| Crystal | Space group | System | Functional | Remark | ΔEf [eV] |
|---|---|---|---|---|---|
| SrLa2Ag2Al7 | C2/m | neutral La-on-Ag antisite, 36-atom cell, from the pure elements | PBEsol | - | 1.77 |
| SrAgSi | P6_3/mmc | neutral V(Ag), 24-atom host supercell, chemical potentials taken from the elemental phases | rev-vdW-DF2 | doubtful: it includes the strain energy of another functional's geometry | 1.43 |
| Pt2NiCuAl2 | R3m | neutral H(i), 24-atom host supercell, chemical potentials taken from the elemental phases | vdW-DF2 | doubtful: it includes the strain energy of another functional's geometry | 0.72 |
| LaHf2Ir2 | I4/mmm | neutral Hf(La), 25-atom host supercell, chemical potentials taken from the elemental phases | MACE-MPA-0 (machine-learned potential) | - | 1.48 |
| Cd2ZnSSe2 | Pm | neutral Zn(i), 48-atom host supercell, chemical potentials taken from the elemental phases | r²SCAN+D3(BJ)-ATM | doubtful: it includes the strain energy of another functional's geometry | 2.24 |
| ordered Ga0.5Al0.5As | Pm | neutral V(Ga) (site 3 of 3), 48-atom host supercell, chemical potentials taken from the elemental phases | PET-OMat-S (machine-learned potential) | - | 3.28 |
| BaNi4Au8 | I4/mmm | neutral Ni interstitial, 26-atom cell, from the pure elements | MACE-MPA-0 (machine-learned potential) | - | 2.02 |
| La3ZrSb5 | P6_3/mcm | neutral V(Sb) (8-fold site), 36-atom host supercell, chemical potentials taken from the elemental phases | HSE06 | doubtful: it includes the strain energy of another functional's geometry | 1.48 |